amorphous Si3N4 with 4.3 F and 4.3 NH per nm², Al atom (bonded to 2 C and Cl, and to N of the surface) of intact adsorbed AlMe2Cl, coverage 0.86 per nm² / r²SCAN+rVV10 (remark: one small patch, and a learned potential made the glass; the surface is metastable, as it has a lower form) / shortest bond length Al-C: 1.95 Å / longest bond length Al-C: 1.96 Å / bond length Al-Cl: 2.18 Å / bond length Al-N (to the surface): 2.03 Å / height above the adsorbate-free surface's top heavy atom: 1.1 Å